Simulation summary

[harmonic transition-state theory on RPBE//rev-vdW-DF2] *CHCHCHCHCCHC → *CCHCHCHCCHC + *H over Ru(10-11): log10 of the forward rate coefficient in s⁻¹ at 200 °C = 11.8, log10 of the forward rate coefficient in s⁻¹ at 300 °C = 12.1, log10 of the forward rate coefficient in s⁻¹ at 400 °C = 12.3, log10 of the site-normalized backward rate constant in s⁻¹ at unit coverages, 300 °C = 5.3
[r2SCAN-D4/SMD//B3LYP-D4] cleavage of the Si–O bond by HF in water for the SiF3-OSi(OH)F2 cluster model of SiO2, 3 further explicit waters, etchant at 1 mol/L, associative path (remark: this method missed its lab check): Gibbs free energy of association of the separated reactants into the reactant complex at 25 °C = 12.2 kJ mol⁻¹, Gibbs free energy of the first transition state (Si-F bond formation and H transfer) relative to the separated reactants at 25 °C = 14.3 kJ mol⁻¹, G_rel of the 1st intermediate (adduct, T = 25 °C, referenced to separated reactants) = -15.2 kJ mol⁻¹, G(TS2) − ΣG(isolated reactants) for the Si–O bond-forming step at 25 °C = 4.0 kJ mol⁻¹, ΔG(IM2) relative to isolated reactants (adduct, T = 25 °C) = 3.1 kJ mol⁻¹, Int3 adduct free energy vs. free reactants (25 °C) = -11.2 kJ mol⁻¹
[RPBE//rev-vdW-DF2] the reaction RhF5* → RhF4* + F* on Si-terminated MnP-type RhSi(011) (axes b < a < c) (remark: this method puts whole depositions too far uphill): surface reaction energy ΔE, each adsorbate in its own cell = -2.24 eV
[PBEsol] otherwise hydrogen-terminated Si(110) surface, band of the Si-H stretch of SiH bonded to Ge and two Si (one mode per cell) at the reacting site after the step GeH3* → GeH* + H2(g) (at two bonded surface atoms (Ge-GeH3 and Ge-H)), 1.3 nm² cell (remark: the product may have lower forms): mean length of the bonds involved in the stretch = 1.504 Å
[r2SCAN with HSE06 band edges + a polaron self-interaction correction] 2H-AlN, Gd substitutional on Al (Gd(Al)): zero-phonon line for electron capture in charge state +1 = 5.04 eV, reorganization energy for electron capture by the q = +1 defect = 0.68 eV, mean phonon energy Eph for capture of an electron by the +1 charge state = 72 meV, lower bound on the HR factor for electron capture at charge +1 = 9.4, classical electron capture barrier ΔEb (initial charge +1) = 7.01 eV, emission bandwidth at 300 K for electron capture by a center of charge +1 = 0.55 eV
[ωB97M-V/SMD//B3LYP-D4 with 12 explicit outer waters] [Co(NH3)3(H2O)3]2+ (solvent: water), octahedral, quartet: total IAO charge on the outer water molecules = 0.31 e
[r2SCAN with a full core hole] amorphous In-Ga-Zn oxide (In:Ga:Zn = 5:1:3), O atom (neighbours Ga at 1.84 Å (which has 4 O), Zn at 2.00 Å (4 O), In at 2.20 Å (6 O), In at 2.44 Å (6 O)), defect-free, quenched sample 2, 1 eV broadening, energy scale calibrated to ZnO's measured peak (remark: not checked against measurements; a learned potential made the glass): cross section at the 1st of 3 maxima in the O K-edge NEXAFS spectrum = 1.17 Mb, cross section at the 2nd of 3 maxima in the O K-edge NEXAFS = 0.93 Mb, peak absorption cross section σ_peak at the oxygen K edge (3rd peak out of 3) = 0.33 Mb
[a collision-limit estimate on PBE0-D3(BJ)] the gas-phase reaction Mo(O)Et4 → Mo(O)Et3 + Et (remark: not checked against measurements): log10 of the upper limit to the high-pressure-limit rate constant (s⁻¹) at 200 °C = 7.7, log10 of the upper limit to the high-pressure-limit rate constant (s⁻¹) at 300 °C = 10.0, log10 of the upper limit to the high-pressure-limit rate constant (s⁻¹) at 400 °C = 11.7
[r2SCAN-D4//ωB97X-D3(BJ)] gas-phase dissociative ionization e⁻ + SiMe3(NMe2) → SiMe2(NMe2)⁺ + CH3 + 2 e⁻ (remark: not checked against measurements): Eth (thermochemical, 0 K) = 9.04 eV
[RPBE//rev-vdW-DF2] OH-covered Al-terminated γ-TiAl(110), 1.37 nm² cell (remark: not checked against measurements; the surface itself rearranges): mean reaction energy per adsorbate for forming the adlayer from H2O(g) and H2(g), at 15.3 nm⁻² = -0.98 eV, mean reaction energy per adsorbate for forming the adlayer from H2O(g) and H2(g), at 17.5 nm⁻² = -0.90 eV, mean reaction energy per adsorbate for forming the adlayer from H2O(g) and H2(g), at 18.3 nm⁻² = -0.82 eV
[HSE06-D3(BJ)//r2SCAN+rVV10] clean (100) surface of Si0.5Ge0.5 with p(2×2) ordering of buckled dimers, reaction SiCl4 → SiCl3* + Cl*, 1.22 nm² cell (remark: r2SCAN+rVV10 missed its lab check on barriers; a lower path may exist; one random arrangement of the alloy; the saddle covers only part of the step): activation barrier from the adsorbed state = 0.44 eV, transition-state energy relative to the separated reactants = -0.22 eV
[HISS] V_O in a-In-Zn-O (In:Zn = 1:3) (remark: a learned potential made the glass; not checked against measurements; some of its traps are shallow in r2SCAN, and may ionise in a larger cell): σ over samples of E(+2/0), each charge state at its most stable site = 0.21 eV
[ωB97M-V//ωB97X-D3(BJ)] gas-phase dissociation ZrCl(OMe)⁻ → Zr(OMe)⁻ + Cl (remark: not checked against measurements): reaction energy for dissociation at 0 K = 5.87 eV
[HSE06 on r2SCAN geometries] reduced-density amorphous InGaZnO4 (ρ = 5.53 g cm⁻³), O atom (bonded to 1 In, 1 Ga and 1 Zn; to 2 In, 1 Ga and 1 Zn without the defect; 2.99 Å from the defect) at interstitial H (charge -1; as a hydroxyl; nearest metals Zn at 2.4 Å, Zn at 2.5 Å, Zn at 2.6 Å, In at 3.3 Å and Ga at 3.4 Å) (remark: such values missed their lab check; a learned potential made the glass; it may ionize in a larger cell; metals trap two of the electrons, and in HSE06 such forms are almost never as stable as charge +1; includes a lasting rearrangement of the glass): NQCC C_Q for ¹⁷O = 2.63 MHz
[scalar-relativistic CCSD(T)] yttrium–lutetium neutral-atom pair in isolation, lowest electronic state found, spin-unrestricted (remark: unlike r2SCAN's): number of unpaired electrons (nα − nβ) at r = 1.2 Å = 0.00, number of unpaired electrons (nα − nβ) at r = 1.8 Å = 0.00, number of unpaired electrons (nα − nβ) at r = 2.2 Å = 0.00
[PBEsol on rescaled r2SCAN geometries] cubic Mo (space group Im-3m, no. 229), unsupported 1.1-nm-thick nanosheet with (100) faces, made, 7 atomic layers, with 10.1 N atoms/nm² adsorbed in an ordered layer on the top face, 300 K, current along [011] (remark: not checked against measurements): width-normalised ballistic conductance for a chemical potential shift of -0.2 eV = 11.1 G₀/nm, width-normalised ballistic conductance for a chemical potential shift of -0.1 eV = 11.2 G₀/nm, width-normalised ballistic conductance for a chemical potential shift of +0.1 eV = 12.8 G₀/nm, width-normalised ballistic conductance for a chemical potential shift of +0.2 eV = 12.4 G₀/nm
[LAK on r2SCAN geometries] amorphous indium-gallium oxide (1:1 In:Ga), O atom (bonded to 2 In and 1 Ga; 2.68 Å from the defect) at an O vacancy holding one H (charge +1; as H on metal; the missing O was bonded to 1 In and 3 Ga; nearest metals Ga at 1.8 Å, In at 2.0 Å, Ga at 2.5 Å, Ga at 2.7 Å and Ga at 3.0 Å) (remark: such values missed their lab check; a learned potential made the glass): NQCC C_Q for ¹⁷O = 5.36 MHz
[rev-vdW-DF2//r2SCAN+rVV10] amorphous-phase AlF3, reaction AlH2* + F* → Al vacancy + AlH2F(g) at a top Al atom (originally bonded to 5 F), 1.39 nm² cell (remark: not checked against measurements; a state may be metastable; one site of one small amorphous model): etch product desorption energy = 3.23 eV
[collision-limit rate theory on r2SCAN-D4//ωB97X-D3(BJ)] gas-phase ligand exchange Al(CH3CH(CH3)O)(CH3)2 + SiH3N(CH3)2 → Al(N(CH3)2)(CH3)2 + SiH3OCH(CH3)2 (remark: not checked against measurements; no saddle was found, and the real rate may be far lower): log10 of an upper bound on the high-pressure-limit rate coefficient in cm³ molecule⁻¹ s⁻¹ at 100 °C = -11.0, log10 of an upper bound on the high-pressure-limit rate coefficient in cm³ molecule⁻¹ s⁻¹ at 200 °C = -10.8, log10 of an upper bound on the high-pressure-limit rate coefficient in cm³ molecule⁻¹ s⁻¹ at 300 °C = -10.6, log10 of an upper bound on the high-pressure-limit rate coefficient in cm³ molecule⁻¹ s⁻¹ at 400 °C = -10.5
[r2SCAN+rVV10] bare W(110), reaction [C2H3O2]* + Mo(MeCp)(CO)2(NO) → [C2H3O2]Mo(MeCp)(CO)(NO)* + CO (Mo(MeCp)(CO)2(NO) = dicarbonyl(methylcyclopentadienyl)(nitrosyl)molybdenum) at a full inhibitor layer of acetic acid (bound by AcOH → C2H3O2* + ½ H2; 7.4 per nm²), less one molecule per cell,, 1.48 nm² cell (remark: an unconfirmed saddle): reacting Mo-O distance at the transition state = 2.49 Å, reacting Mo-C distance at the transition state = 2.37 Å
[r2SCAN ΔSCF on r2SCAN+rVV10 geometries] 4H-SiC(0001), with one H on each top Si atom, O atom (in OH; bonded to H, and to Si of the surface; donating an H bond to O) of reacted O2 (split into 2 × OH (with H from the slab, on Si)), coverage 1.02 per nm² (remark: not checked against measurements; other products may be lower): XPS chemical shift of O 1s vs. O bonded to 2 H in H2O(g) = -2.89 eV, O 1s initial-state shift vs. O bound to 2 H in H2O(g) = 0.19 eV, final-state effect on the O 1s core-electron binding energy shift from O bonded to 2 H in gaseous H2O = -3.08 eV
[rev-vdW-DF2] the reaction TiNBr2* + H* → TiNBr* + HBr* on N/Ti-terminated TiN(100) (remark: this method missed its lab check; freeing the products takes more than this barrier; only an estimate, as no saddle converged; a reactant or product has no intact minimum): activation energy relative to the separately adsorbed reactants = 2.16 eV
[HSE06] tetragonal BaTiO3 (space group P4mm), interstitial F, with the pure elements as reservoirs (remark: the perfect host is probably unstable at 0 K; a lower state may be missing; the guest may have taken a host atom's site; not checked against measurements): defect formation energy of the +2 charge state for EF at the valence band edge = -2.98 eV
[RPBE] individual Ru atom on an uncovered NiAl(110) substrate (remark: the same calculation in r2SCAN+rVV10 missed its lab check on barriers): adatom migration barrier for hopping in the most favourable direction = 0.507 eV
[ωB97X-D3(BJ)] reactant complex of the gas-phase abstraction Ni(dmap)2 + H → Ni(CH3N(CH3)CH2CH(CH2)O)(dmap) + H2, doublet; dmap: 1-dimethylamino-2-propoxide: entropy with respect to the infinitely separated reactants (298 K, 1 bar) = -90.9 J/(mol K), length of the extra nickel-hydrogen bond connecting the two reaction partners = 1.44 Å, Mayer bond index of the additional Ni–H bond joining the two reactants = 0.91, Hirshfeld fragment charge (first reactant) = 0.03 e, integrated spin density on the atoms of reactant 1 = 0.96
[HSE06 (relaxed in HSE06) + transition-state theory with r2SCAN prefactors] amorphous In2O3 containing an H_i defect, mean over sites (remark: a learned potential made the glass; not checked against measurements): lg(k/s⁻¹) of the lowest-barrier H⁺ hop to a different O at 100 °C, charge state +1 = 6.5, lg(k/s⁻¹) of the lowest-barrier H⁺ hop to a different O at 250 °C, charge state +1 = 8.3, lg(k/s⁻¹) of the lowest-barrier H⁺ hop to a different O at 400 °C, charge state +1 = 9.3
[a mean-field microkinetic model on optB88-vdW//rev-vdW-DF2 (worse than guessing on published processes)] ABC-type thermal ALD of Rh on Rh(111) (A = Rh(C2H4)2Cp, B = O2, C = H2), doses: 10 Pa for 2 s then 100 Pa for 10 s then 100 Pa for 10 s, with 5 s purges (remark: this model missed its lab check; the model has no sink for the precursor's carbon, so any that stays limits growth; self-limited growth): net growth per cycle (GPC) of Rh at 100 °C = 0.54 atoms/nm², net growth per cycle (GPC) of Rh at 200 °C = 2.0 atoms/nm², net growth per cycle (GPC) of Rh at 300 °C = 2.2 atoms/nm², net growth per cycle (GPC) of Rh at 400 °C = 2.4 atoms/nm²
[B3LYP-D4/C-PCM with 12 explicit outer waters] [VOF3(H2O)]⁻ in aqueous solution, trigonal bipyramidal, doublet: ⟨d(V–F)⟩ = 1.888 Å, average V–O(oxo) bond length = 1.607 Å, d_avg(V–OH₂) = 2.036 Å, count of donated hydrogen bonds to outer-sphere water = 2, number of solute–outer water hydrogen bonds with the solute as acceptor = 6
[r2SCAN] AlN (wurtzite), In content 25% of cation sites, stress-free, one quasi-random Al36In12N48 cell, uniform polarization reversal through the layered hexagonal structure (remark: the same calculation in r2SCAN+rVV10 missed its lab check; real films switch at far lower fields): Ec,int from the path's maximum slope, forward direction = 37.7 MV/cm, theoretical intrinsic coercivity from the steepest slope of the polarization-reversal path, backward = 36.9 MV/cm
[r2SCAN] antipolar o-ZrO2 (Pbca) with 6.25% Sc cation substitution compensated by 1.56% vacancies on the O sublattice, clamped to the polar phase's (111) plane at -1% biaxial strain, in its own lowest orientation, one quasi-random Zr30Sc2O63 cell (remark: not checked against measurements): calculated band gap Eg (counting any defect levels) = 3.88 eV
[r2SCAN+rVV10] antipolar o-Hf0.5Zr0.5O2 (Pbca) with 18.8% Sb cation substitution compensated by 4.69% vacancies on the O sublattice, stress-free, one quasi-random Hf13Zr13Sb6O61 cell (remark: not checked against measurements; the antipolar phase is strongly distorted): min(apc, bpc, cpc) = 5.052 Å, intermediate pseudocubic lattice parameter = 5.120 Å, longest pseudocubic axis = 5.306 Å
[r2SCAN ΔSCF on r2SCAN+rVV10 geometries] hydroxylated monoclinic HfO2 (-111) facet with 2.3 terminal OH and 2.3 μ-OH groups per nm², N atom (bonded to 2 C and Hf; one of 2 alike) of intact adsorbed Hf(NMe2)4, coverage 0.76 per nm² (remark: not checked against measurements; at best metastable, as a reacted form is lower): N 1s core-electron binding energy shift (ΔCEBE) relative to N coordinated by 2 C and one Hf in the free TDMAH molecule = -0.34 eV, initial-state (IS) shift of the N 1s core-electron binding energy from that of N attached to 2 C and Hf in gaseous Hf[N(CH₃)₂]₄ = 0.57 eV, screening component of ΔEB(N 1s) vs. N bound to 2 C and Hf in TDMAH vapor = -0.91 eV